Task: estimate the r²SCAN+rVV10 result for a Cl atom (in Cl2Sb; bonded to Sb; accepting an H bond from O; one of 2 alike) of the adsorbed product of the step O-H* + SbCl3 → O-SbCl2* + HCl on hydroxylated (0001) surface of α-Al$_2$O$_3$ with a bridging OH density of 15.3 nm⁻² (surface coverage 0.73 nm⁻²) (remark: the product may have lower forms).
Answer: Cl–Sb bond length 2.47 Å, H···acceptor distance of the hydrogen bond accepted from O 2.29 Å and height h above the top non-H atom of the adsorbate-free slab 2.7 Å